First-principles data

AM05 predicts that a free-standing 2D crystal of PdPtSe2S2 (remark: doubtful) has an orientationally averaged effective hole mass (harmonic average) of 2.216 m_0.
DFT (r2SCAN) gives ZnCd3Se2Te2 [Cm] (under uniaxial strain of -3% in the [001] direction) an orientationally averaged effective hole mass (harmonic average) of 0.232 m_0, an elastic strain energy of 4.097 meV per atom and a σ_uniaxial (tensile > 0) of -1.335 GPa.
PBE+D3(BJ)-ATM predicts that the indium gallium aluminum nitride InGaAl2N4 [P-6m2] has an orientationally averaged effective hole mass (harmonic average) of 0.607 m_0.
DFT-LDA gives CaBaF2Cl2 [R-3m] (remark: doubtful) an orientationally averaged effective hole mass (harmonic average) of 4.059 m_0.
LAK predicts that SnSi4Ge5 [Cm] has an orientationally averaged effective hole mass (harmonic average) of 0.172 m_0.
DFT (PBE) gives Zn3P2O8 [C2/c] (-2.4% uniaxial strain along [001]) (remark: doubtful) an orientationally averaged effective hole mass (harmonic average) of 3.572 m_0.
DFT (PBEsol) gives BaFCl [P4/nmm] (-1.5% biaxial strain in the (100) plane, other dimensions held) an orientationally averaged effective hole mass (harmonic average) of 1.313 m_0 and an average in-plane normal stress (+ tensile, − compressive) of -1.826 GPa.
DFT (PBE) gives Sn2BiTaO6 [Pmm2] an orientationally averaged effective hole mass (harmonic average) of 1.396 m_0.
AM05 predicts that the lutetium lead tantalum oxide LuPb2TaO6 [P4/mmm] (remark: doubtful) has an orientationally averaged effective hole mass (harmonic average) of 0.804 m_0.
DFT (PBEsol) predicts that Zn2CdS2Se [P3m1] (+1.2% biaxial strain parallel to (0001)) has an orientationally averaged effective hole mass (harmonic average) of 0.295 m_0, an elastic strain energy of 1.987 meV per atom and an average in-plane normal stress (+ tensile, − compressive) of 1.355 GPa.
PBE+U gives Ba2SrTi3O9 [Cmmm] (at 4 GPa) (remark: doubtful) an orientationally averaged effective hole mass (harmonic average) of 1.093 m_0.
optB88-vdW predicts that HfGeTa2O8 [Pmm2] has an orientationally averaged effective hole mass (harmonic average) of 1.901 m_0.
DFT (PBE) predicts that AlTaO4 [C2/m] (-1.5% biaxial strain in the (001) plane) has an orientationally averaged effective hole mass (harmonic average) of 2.610 m_0, an elastic strain energy of 6.975 meV per atom and an average in-plane normal stress (+ tensile, − compressive) of -5.970 GPa.
GFN1-xTB (tight binding) gives B4SbP3 [P-43m] an orientationally averaged effective hole mass (harmonic average) of 0.200 m_0.
DFT (PBEsol) gives TaSbO5 [Cmmm] (remark: doubtful) an orientationally averaged effective hole mass (harmonic average) of 1.396 m_0.
DFT (PBE) predicts that the potassium copper niobium selenide KCu2NbSe4 [Ama2] (under 2 GPa pressure) (remark: doubtful) has an orientationally averaged effective hole mass (harmonic average) of 0.981 m_0.